Task: estimate the r2SCAN+rVV10 result for tetrahydroxydiborane (H4B2O4) [P2_1/c].
Answer: hull distance 187 meV/atom, crystal binding energy relative to isolated atoms 4.78 eV atom⁻¹ and density 1.78 g cm⁻³

Q: What does r2SCAN+U give for Cs2CoF4 [I4/mmm]?
A: The hull distance is 0.0 meV/atom and the density is 5.04 g cm⁻³.